## Na2HfTe3 [C2/c]
r2SCAN+rVV10 results
K0: 32 GPa

## Li3GeSe3 [R-3]
r2SCAN+rVV10 results
calculated E_gap: 2.11 eV

## GeTe [P-31c]
optB86b-vdW results
calculated E_gap: 0.07 eV
measured: GeTe (amorphous): optical gap = 0.52 eV (298 K, photon energy where absorption coefficient is 100 cm-1)

## Ta [Pmma]
DFT-r2SCAN results
magnetic moment: 0.00 μB/atom